[CCSD(T)//ωB97X-D3(BJ)] gas-phase dissociative ionization e⁻ + SiF4(NHMe2) → SiF4⁺ + HNMe2 + 2 e⁻ (remark: not checked against measurements): 0 K thermochemical threshold energy = 16.08 eV
[r2SCAN ΔSCF on r2SCAN+rVV10 geometries] β-Si3N4(0001) with 6.0 OH and 6.0 NH per nm², C atom (in C12H33HfN4; bonded to 2 H, N and C; one of 4 alike) of reacted Hf(NEtMe)4 (turned into C12H33HfN4 (with H from the slab, on O)), coverage 0.67 per nm² (remark: not checked against measurements; the surface is metastable, as it has a lower form; other products may be lower): C 1s CLS relative to C bonded to 2 H, one N and one C in an isolated Hf(NEtMe)4 molecule = 0.18 eV, ΔEIS(C 1s) relative to C bonded to 2 H, N and C in gaseous Hf(NEtMe)4 = 0.98 eV, final-state (screening) contribution to the C 1s core-level shift relative to C bonded to 2 H, N and C in gaseous Hf(NEtMe)4 = -0.80 eV